Crystal & Symmetry & Case & Method & Result \\
\hline
NaCa2LaF8 & I4/mmm & (213) surface & r2SCAN & surface energy γ 0.60 J m-2 \\
ordered Mg0.5Cd0.5Se & P-4m2 & (112) surface & r2SCAN & ionization potential (IP) 6.28 eV \\
magnesium zirconate (MgZrO3) & R3c & - & strained cells' stresses (r2SCAN) & P-wave modulus M as provided to AMSET 280 GPa \\
cobalt (Co) & Fm-3m & double counting: fixed, bands: r2scan, kelvin: 600 & r2SCAN+DMFT at 600 K with a fixed double counting & relative resistivity variation (assumed scattering rate 1/τ → 0.1/τ) 60 % \\